DFT results

r2SCAN run on Mo2Fe [Fmmm] finished: theoretical band gap = 0.00 eV
DD-RSH-CAM run on ferroelectric LiTaO3 [R3c], tantalum-site aluminum, 1 in every 8 substituted finished: theoretical E_LUMO − E_HOMO = 2.406 eV, net spin magnetic moment per cell = 2 Bohr magnetons, highest spin moment of any atom = 0.582 Bohr magnetons
rSCAN run on La3Pt2Si4 [C2/m], neutral lanthanum-on-platinum antisite, 27-atom host supercell finished: average DOS within approximately ±0.4 eV of the Fermi level = 0.524 states/eV per atom
rMS-RPBEl run on Li2MgIn (110) [Fm-3m], thickness t = 14.1 Å finished: theoretical band gap = 0.00 eV
r2SCAN run on trirutile-type MgBi2O6, magnesium-site chromium, 1 in every 4 substituted finished: a-axis length = 4.845 Å, length of lattice vector c = 9.826 Å, mean distance between the dopant and its 6 nearest neighbours = 2.007 Å, ΔV/V (per-atom volumes) = 0.461 %
r2SCAN run on Sc3Rh2Ag (110) [P4/mmm], thickness t = 9.0 Å finished: surface energy per unit area = 1.46 J/m2
HSE06 run on HfTiZnN [Cmcm] finished: average DOS within approximately ±0.4 eV of the Fermi level = 0.324 states/eV per atom
r2SCAN+D3(BJ) run on Co2AsTe2 [P63/mmc], 2D slab, 2-layer-thick film (remark: doubtful) finished: energy of cleavage = 0.51 J/m2
PBEsol run on Sr4TaTi3O12 [Im-3m], neutral titanium vacancy, 40-atom supercell, elemental reference states finished: E_form = 10.56 eV
HSE06 run on LaCuS2 (100) [Pnma], thickness t = 21.5 Å finished: theoretical minimum direct band gap = 2.761 eV
PBEsol run on Tl2HSBr [P21/m] finished: cell volume per atom = 25.3 Å³ per atom
HSE06 run on PtCuZn3Sn2 [P63/mmc], neutral zinc-on-tin antisite, 42-atom supercell, elemental reference states (remark: doubtful: it includes the strain energy of another functional's geometry) finished: E_form = -0.18 eV
r2SCAN-L run on CsCl-type CaPd (110), thickness t = 7.4 Å finished: work function = 3.18 eV
HSE06 run on Cd4AsSe2I [I-42m], neutral iodine vacancy, 32-atom supercell, elemental reference states (remark: doubtful: it includes the strain energy of another functional's geometry) finished: E_form = 3.00 eV
HSE06 run on MgRh2Si [P4/mmm], Zn substituting for Mg, 1 in 8 finished: average DOS within approximately ±0.4 eV of the Fermi level = 0.275 states/eV per atom
HSE06 run on β-Nb2C, niobium-site lead, 1 in every 18 substituted finished: average DOS within approximately ±0.4 eV of the Fermi level = 0.338 states/eV per atom